When monoclinic Sc2BN3 in C2/m, No. 12 is calculated with LDA, the computed band gap is 0.0 eV.
When CsZr2P2 in I4/mmm is calculated with PET-OMat-S (machine-learned potential), the bulk modulus B is 30 GPa.